Simulation summary

Al diffusing interstitially in TaN (space group P$\bar{6}$2m) was studied in RPBE on r2SCAN geometries (remark: not checked against measurements; may not be converged with the cell's size; a lower path may be missing), where its solution energy at the highest saddle point, relative to bulk Al equals 9.61 eV. AlSb:Mg (F-43m, N_Mg = 2.7×10²⁰ cm⁻³, 1.56% of Al sites) (periodic doping, neutral charge state, lattice vectors held at pristine r2SCAN+rVV10 values, SOC off) was studied in DFT-r2SCAN (remark: not checked against measurements), where its no. of itinerant holes per dopant atom equals 1. Within HISS, the O–P complex (O$_{\mathrm{i}}$–P$_{\mathrm{Si}}$) in α-quartz SiO$_{2}$ (M$_{tot}$ = 0 μ_B at q = +1, M$_{tot}$ = 1 μ_B at q = 0, metastable state at q = 0) (remark: a lower electronic state was found; one vibration describes it poorly; such values missed their lab check) is found to have a S (q = +1, from the q = 0 geometry) of 83, an effective mode energy in charge state +1, one-dimensional +1/0 configuration coordinate of 51 meV and an effective mode energy in charge state 0, one-dimensional +1/0 configuration coordinate of 42 meV. a single Zr adatom at an A step (with a square microfacet) of Pt(111) was studied in r2SCAN+rVV10 (remark: the adatom is metastable, as it's lower once it enters or rearranges the surface; the slab's magnetism may be an artefact), where its ΔE(terrace → step foot) equals -1.499 eV. Within B3LYP-D4/C-PCM with 12 explicit outer waters, [MoO$_{2}$(C$_{7}$H$_{4}$O$_{3}$)(OH)(H$_{2}$O)]− in water (octahedral, singlet, ligand bound by 1 carboxyl O and 1 phenolic O; ligand, in any protonation state: salicylate) is found to have an average bond distance between Mo and the ligand's phenolic O of 2.043 angstrom, an average distance from molybdenum to the coordinated carboxyl oxygen of 2.046 angstrom, a mean Mo–oxo bond distance of 1.716 angstrom, a mean Mo–O(hydroxo) distance of 1.926 angstrom, a mean bond length ⟨Mo–O$_{w}$⟩ of 2.413 angstrom and a number of hydrogen bonds donated to outer-sphere water molecules of 3. the reaction IrCp(CO)2* → IrCp(CO)* + CO* on Ir(111) precovered with 1.9 (Cp) per nm² (slab cell with a surface area of 1.61 nm²) was studied in harmonic transition-state theory on r2SCAN+rVV10//rev-vdW-DF2 (remark: the same calculation in rev-vdW-DF2 missed its lab check on clean surfaces' barriers; the layer has a lower arrangement that the search missed; may be too fast, as any rise to the separated fragments isn't counted), where its base-10 logarithm of the reaction probability per incident gas molecule at 300 °C, if not blocked by the layer equals 0.0. the third intermediate in the aqueous cleavage of the Si-O bond of SiF3-OSn(OH)3 (a cluster model of a silicate of Sn) by HF (3 further explicit waters, etchant at 1 mol/L, associative path; at this point: adduct) was studied in ωB97M-V/SMD//B3LYP-D4, where its Si(central)–O(leaving) Wiberg index equals 0.47, its IAO charge on the central Si atom equals 1.99 e and its IAO atomic charge on the departing O atom equals -0.84 e. the SiH$_{3}$N(CH$_{3}$)$_{2}$* → SiH$_{2}$N(CH$_{3}$)$_{2}$* + H* reaction on N(CH$_{3}$)$_{2}$-precovered (4.1 N(CH$_{3}$)$_{2}$/nm²) RuSi(110) of CsCl type with Ru/Si termination (slab cell with a surface area of 0.97 nm²) was studied in rev-vdW-DF2 (remark: this method missed its lab check on clean surfaces' barriers; the surface itself rearranges; the layer rearranges into a higher form than its reference, and a lower one may exist; a pose with a barely broken bond is lower; an adsorbed state may be short-lived; an earlier saddle may be higher), where its activation energy from the adsorbed reactant equals 0.07 eV. Within HISS, the S vacancy (VS) in zinc-blende ZnS (space group F$\bar{4}$3m) (M$_{tot}$ = 1 μ_B at q = +1, M$_{tot}$ = 0 μ_B at q = 0) (remark: one charge is never the lowest (negative U)) is found to have a total mass-weighted distortion ΔQ (+1/0) of 9.79 amu^½ Å and a largest shift in atomic position between the relaxed +1 and 0 charge states of 0.64 angstrom. Within DFT-HSE06, Er at the Si position (ErSi) in Si$_{2}$CN$_{4}$ (space group Aea2) is found to have a nearest-neighbour distance d$_{NN}$ of Er (neighbour: N), charge +3 of 2.31 angstrom, a magnitude of the Er displacement from its lattice site for defect charge +3 of 2.03 angstrom, a nearest-neighbour distance d$_{NN}$ of Er (neighbour: N), charge -1 of 2.17 angstrom and a magnitude of the Er displacement from its lattice site for defect charge -1 of 0.58 angstrom. the F_N substitutional defect near the Al$_{2}$O$_{3}$/GaN(0001) interface (0.4 Å inside GaN from interface 1, Al$_{2}$O$_{3}$/GaN on the (0001) Ga face) was studied in TASK (remark: one site in one model; shallow levels aren't counted; includes a wider rearrangement of the stack), where its energetically favoured charge state with E$_{F}$ at the top of the GaN valence band equals 2 e and its thermodynamically stable charge state at E$_{F}$ = E$_{CBM}$ in GaN equals -2 e. Within LAK on r2SCAN geometries, a Zn atom (bonded to 4 O; 3.98 Å from the defect) (the lower in coupling of 2 such) at an O vacancy holding one H (charge -1; as H on metal; the missing O was bonded to 1 Ga and 2 Zn; nearest metals Zn at 1.2 Å, Zn at 1.8 Å, Ga at 1.9 Å, Zn at 3.3 Å and Ga at 3.8 Å) in amorphous InGaZnO4 of low density (5.53 g/cm³) (remark: such values missed their lab check; a learned potential made the glass; it may ionize in a larger cell; metals trap two of the electrons, and in HSE06 such forms are almost never as stable as charge +1) is found to have a ⁶⁷Zn quadrupolar coupling constant C_Q of -21.4 MHz.